Simulation summary

formula & space group & system & method & remark & result \\
\hline
Si₃N₄(0001) (β phase, NH₂: 6.0 nm⁻², NH: 6.0 nm⁻²) & - & Cl atom (in Cl4Mo; bonded to Mo; one of 4 alike) of the adsorbed product of the step N-H* + MoCl5 → N-MoCl4* + HCl, coverage 0.67 per nm² & HSE06 ΔSCF on r²SCAN+rVV10 geometries & its lab check passed, but had no case like this; the product may have lower forms & core-level Cl 2p3/2 binding energy (from the vacuum level of the adsorbate-free surface, calibrated to one measured line) 201.74 eV \\
a-SiO₂ in the dried state (surface concentration of free OH: 1.4/nm²) with Si sites that are strained and exposed & - & reaction O-H* + PCl3 → O-PCl2* + HCl, 1.45 nm² cell, gas at 10 Pa & transition-state theory on r²SCAN+rVV10 & this method missed its lab check on sticking probabilities; one patch of a glass that a learned potential made; the slab has a lower form; with estimated vibrations & log10 of the net rate per site in s⁻¹, ignoring competing reactions (150 °C) -10.8; log10 of the net rate per site in s⁻¹, ignoring competing reactions (250 °C) -8.9; log10 of the net rate per site in s⁻¹, ignoring competing reactions (350 °C) -7.5; log10 of the net rate per site in s⁻¹, ignoring competing reactions (450 °C) -6.5 \\
non-polar orthorhombic (Pbcn) HfO2 with Sc on 12.5% of the cation sites and Nb on 12.5% of the cation sites & - & stress-free, one quasi-random Hf24Sc4Nb4O64 cell & r²SCAN+rVV10 & not checked against measurements & shortest edge of the pseudocubic cell 4.873 Å; middle edge of the pseudocubic cell 5.184 Å; longest edge of the pseudocubic cell 5.706 Å \\
e + GeF₂(NH₂)₂ → F + GeF(NH₂)₂+ + 2e (dissociative ionization, gas phase) & - & - & r²SCAN-D4//ωB97X-D3(BJ) & not checked against measurements & thermochemical threshold energy at 0 K 12.66 eV \\
dissociation of adsorbed SiH₂Cl₂ into adsorbed SiH₂Cl and Cl on Mo(111) & - & - & RPBE//rev-vdW-DF2 & it probably has a faster way to split & activation barrier from the adsorbed reactant 0.10 eV; energy of the transition state relative to the gas-phase reactant -1.05 eV \\
amorphous InGaZnO4 & - & Ga atom (bonded to 4 O at 1.79 to 1.88 Å), defect-free, quenched sample 5 & r²SCAN with semicore states & such values missed their lab check; a learned potential made the glass & quadrupole coupling C_Q of ⁷¹Ga 21.0 MHz \\
amorphous In-Ga-Zn oxide (In:Ga:Zn = 5:1:3) & - & H atom (of a hydroxyl; nearest O at 0.997 and 1.74 Å; its O has Zn at 1.96 Å (which has 4 O), In at 2.20 Å (6 O), In at 2.63 Å (6 O)) at interstitial H (charge +1; as a hydroxyl; nearest metals Zn at 2.4 Å, In at 2.5 Å, In at 2.8 Å, In at 3.0 Å and In at 3.1 Å) & HSE06 on r²SCAN geometries & such values missed their lab check, which had only other elements; a learned potential made the glass & quadrupole coupling C_Q of ²H 0.202 MHz; field-gradient asymmetry η 0.11 \\
O vacancy near the amorphous Al₂O₃/amorphous InGa₃Zn₂O₈ interface & - & 4.9 Å into the amorphous InGa3Zn2O8 from interface 1, at a site bonded to 1 Ga + 1 In + 1 Zn & HISS & one site in one model; the glass itself may hold the carrier; a lower structure may be missing; the same calculation in HSE06 missed its lab check & transition level above valence band of amorphous InGa3Zn2O8 (+2/0) 3.31 eV \\
CoSi₂ & Fm3̄m, cubic & Ru interstitial & RPBE on r²SCAN geometries & not checked against measurements & solution energy (against bulk Ru) -0.41 eV \\
a-HfO₂ (6.7 OH/nm²) & - & tetrakis(dimethylamido)hafnium adsorbed on a full inhibitor layer of butanethiol (bound by BuSH + OH* → C4H9S* + H2O; 3.3 per nm²), 1.19 nm² cell, gas at 10 Pa & transition-state theory on HSE06-D3(BJ)//r²SCAN+rVV10 & not checked against measurements; one patch of a glass that a learned potential made; with estimated vibrations & log10 of the equilibrium fractional coverage by the intact molecule, ignoring reactions (250 °C) -7.5 \\
amorphous Si₂N₂O network & - & reaction Si-O + HBr → Si-Br + H-O of one molecule with one Si-O bond, at one 1.62 Å bond picked for a low transition state, with the attacked Si bonded to 2 O and 2 N, and the leaving O to 2 Si at an angle of 120° to the bond, at the transition state & r²SCAN+rVV10 & a learned potential made the glass; the attacked bond doesn't fully break; a higher saddle may lie on the way & distance from the attacked Si to the leaving O 1.72 Å; distance from the attacked Si to the molecule's Br 2.83 Å; distance from the molecule's Br to the transferred H 1.85 Å; distance from the leaving O to the transferred H 1.06 Å \\
Ca-substituted Ruddlesden-Popper Sr₃Ti₂O₇ (4 Ca on Sr sites per 2 f.u.) & - & lowest arrangement found, stress-free, space group Cmc21 & r²SCAN+rVV10 & not checked against measurements & share of O in the valence band edge 0.96; share of Ti in the conduction band edge 0.93 \\
bare Ge(100), with buckled dimers (p(2×2)) & - & C atom (bonded to 2 H, O and C) of intact adsorbed EtOH, coverage 0.78 per nm² & HSE06 ΔSCF on r²SCAN+rVV10 geometries & not checked against measurements; less sure, as electrons probably drifted into a level that the hole pulls down & core-level C 1s binding-energy shift (relative to C bonded to 2 H, O and C in gaseous EtOH) -0.56 eV \\
bare W(110) & - & reaction Hf(MeCp)2Me(OMe) → C14H19HfO* + H* (by C-H scission; Hf(MeCp)2Me(OMe) = methoxo(methyl)bis(methylcyclopentadienyl)hafnium) at a full inhibitor layer of 3-hexyne (bound by hexyne → C6H9* + ½ H2; 3.4 per nm²), less one molecule per cell,, 1.48 nm² cell & rev-vdW-DF2//r²SCAN+rVV10 & not checked against measurements & reaction energy (from the separated reactants to the adsorbed products) -0.64 eV \\
aqueous [AuCl2(OH)(H2O)] & - & square planar, singlet & B3LYP-D4/C-PCM with no outer waters & - & shortest bond length from Au to Cl 2.320 Å; longest bond length from Au to Cl 2.328 Å; bond length from Au to hydroxide 1.954 Å; bond length from Au to water 2.091 Å \\
amorphous indium gallium zinc oxide with an atomic ratio of In:Ga:Zn = 10:1:1 & - & O atom (bonded to 4 In at 2.11 to 2.23 Å), defect-free, quenched sample 3 & r²SCAN with semicore states & such values missed their lab check; a learned potential made the glass & quadrupole coupling C_Q of ¹⁷O -1.79 MHz \\
decomposition of SiI₂CH₃* to CH₃* + SiI₂* on the Si-terminated (101̄1) facet of hexagonal-phase MoSi₂ & - & - & r²SCAN+rVV10//rev-vdW-DF2 & not checked against measurements; the surface itself rearranges & reaction energy (each species adsorbed separately) -0.40 eV \\
gas-phase ligand-exchange reaction Al(C₂H₅)₃ + Si₂H₆ → AlH(C₂H₅)₂ + CH₃CH₂SiH₂SiH₃ & - & - & r²SCAN-D4//ωB97X-D3(BJ) & not checked against measurements & activation enthalpy at 298 K (from separated reactants, singlet path) 67.4 kJ/mol \\
transition state of the gas-phase ligand exchange MoH2Cp2 + Al(C2H5)3 → MoH(C2H5)Cp2 + AlH(C2H5)2 & - & singlet path & ωB97X-D3(BJ) & - & Mo-H distance (breaking bond) 2.54 Å; Mo-H Mayer bond order (breaking bond) 0.20; Al-C distance (breaking bond) 2.08 Å; Al-C Mayer bond order (breaking bond) 0.77; Mo-C distance (forming bond) 3.00 Å; Mo-C Mayer bond order (forming bond) 0.26 \\
one added water molecule (whole or as two hydroxyls) in amorphous In-Ga-Zn oxide (In:Ga:Zn = 1:3:2) & - & at a site beside a void where it rests at charge 0 as two hydroxyls, with O bonded to Zn at 2.03 Å, Zn at 2.07 Å, In at 2.17 Å, and O bonded to Zn at 1.98 Å, Ga at 2.03 Å, Fermi level at the conduction band minimum, against water vapour & HISS & a learned potential made the glass; not checked against measurements, and a related check on crystals missed; without dispersion; one site in one model; includes a lasting rearrangement of the glass & formation energy (charge 0) -0.89 eV \\
rs-MgO (16-f.u. supercell, 4 Mg replaced with Be) & - & one quasi-random cell, (001) film at +2% biaxial strain, space group P1 & GGA-PBEsol & not checked against measurements & lowest zone-center optical phonon (32-atom cell, no LO-TO splitting) 155 cm-1; highest zone-center optical phonon (32-atom cell, no LO-TO splitting) 942 cm-1 \\
CH₃CHCHC(a) → CH₃CCHC(a) + H(a) on the Al-terminated (001) face of θ-CuAl₂ & - & - & harmonic transition-state theory on optB88-vdW//rev-vdW-DF2 & the same calculation in rev-vdW-DF2 missed its lab check on barriers; the surface itself rearranges & log10 of the backward rate constant in s⁻¹ (300 °C, per site at unit coverages) 4.8 \\
amorphous InGaO_x (In/Ga = 1/1) & - & O atom (bonded to 2 In and 1 Ga; 2.60 Å from the defect) at an O vacancy holding two H (charge 0; as two H on metals; the missing O was bonded to 1 In and 2 Ga; nearest metals Ga at 1.9 Å, Ga at 2.0 Å, In at 2.2 Å, In at 3.5 Å and Ga at 3.7 Å) & HSE06 on r²SCAN geometries & such values missed their lab check; a learned potential made the glass & quadrupole coupling C_Q of ¹⁷O 5.35 MHz \\
gas-phase reaction Ir(EtCp)(C2H4)2 + NH3 → Ir(NH2)(C2H4)2 + EtCpH & - & - & ωB97M(2)//PBE0-D3(BJ) & not checked against measurements; the saddle lies below the separated products; the barrier from the reactants' complex may be much higher & activation enthalpy at 298 K (one step, from separated reactants) 173.0 kJ/mol \\
La-doped HfO₂/SiO₂ dielectric stack on the (001) surface of silicon & - & Si atom (bonded to 3 Si at 2.35 to 2.40 Å; 0.0 Å from the defect's centre; 0.4 Å into the Si from the Si/SiO2 interface at the channel's upper face) at a Si dangling bond (backed by three Si) (charge -1; 0.4 Å into the Si from the Si/SiO2 interface at the channel's upper face) in a stack & r²SCAN ΔSCF on HSE06 geometries & atoms' shifts narrowly missed their lab check; one small model of the interface; the frozen core made Si's shifts 12% too large in test molecules & core-level Si 2p binding-energy shift (relative to the same atom without the defect) -1.39 eV \\
AlN & - & C interstitial, charge +3, spin 1/2, about C3v symmetry, nucleus: Al with 3 N at 1.83 to 1.85 Å, 3.86 Å from the atom with the most spin, mean of 3 alike & PBEsol on HSE06 geometries & this charge is never the stable one; a lower, rearranged state exists; the isotropic part lacks core polarization & isotropic ²⁷Al hyperfine coupling a 7.35 MHz; axial ²⁷Al hyperfine coupling b (A∥ = a + 2b) 1.16 MHz \\
O₂(ads) on clean Co(0001) & - & coverage 1.19 per nm², reacted: split into 2 × O (on Co), 1 O-O bond opened & rev-vdW-DF2 & the same calculation in r2SCAN+rVV10 missed its lab check; other products may be lower & reactive adsorption energy from the gas (negative if exothermic) -5.45 eV \\
the reaction RhCl* → Rh* + Cl* on Al/Rh-terminated RhAl(110) & - & - & RPBE//rev-vdW-DF2 & this method puts whole depositions too far uphill & reaction energy (each species adsorbed separately) -0.07 eV \\
hydroxylated α-Al2O3(0001), with 15.3 bridging OH per nm², after adsorbing 1.5 HCl per nm² & - & 1.37 nm² cell & r²SCAN+rVV10 & - & highest occupied level of the slab (relative to vacuum) -7.26 eV; lowest unoccupied level of the slab (relative to vacuum) -2.03 eV \\
amorphous In-Ga-Zn oxide (In:Ga:Zn = 4:2:3) & - & O atom (bonded to 1 In and 2 Ga; 3.89 Å from the defect) at interstitial H (charge +1; as a hydroxyl; nearest metals Zn at 2.5 Å, Zn at 2.5 Å, In at 2.5 Å, Ga at 2.8 Å and Ga at 2.8 Å) & LAK on r²SCAN geometries & such values missed their lab check; a learned potential made the glass & quadrupole coupling C_Q of ¹⁷O 4.17 MHz \\
amorphous GaZnO_x (Ga/Zn = 1/5) & - & O atom (neighbours Ga at 1.84 Å (which has 4 O), Zn at 1.87 Å (3 O), Zn at 1.94 Å (4 O); 2.41 Å from the defect) at an O vacancy (charge +2; the missing O was bonded to 1 Ga and 3 Zn; nearest metals Zn at 2.1 Å, Zn at 2.2 Å, Zn at 2.3 Å, Ga at 2.4 Å and Zn at 3.5 Å) & r²SCAN & such values missed their lab check; a learned potential made the glass; includes a lasting rearrangement of the glass & quadrupole coupling C_Q of ¹⁷O 4.96 MHz; field-gradient asymmetry η 0.25 \\
freestanding anatase-phase (I41/amd) TiO₂ nanosheet with (100) faces and 8 cation layers & - & 2×1 cell, with 4 H2O taken up on each face per 72 Å² cell & r²SCAN+rVV10 & this method missed its lab check & surface energy (mean of both faces, relative to the crystal and free H2O at 0 K) 0.0 J/m2; energy change from the bare film (per H2O taken up, negative if favorable) -1.108 eV \\